{"compound": "ordered Ge0.25Si0.75", "space_group": "P3m1", "method": "PET-OMAD-S (machine-learned potential)", "lowest ω_opt(Γ) (< 0 if imaginary) [1/cm]": 76.90}
{"compound": "Fe6Ge6Zr", "space_group": "P6/mmm", "system": "ε_biax = +2.4% in the (11-20) plane", "method": "DFT (PBEsol)", "net magnetization [Bohr magnetons per atom]": 0.7}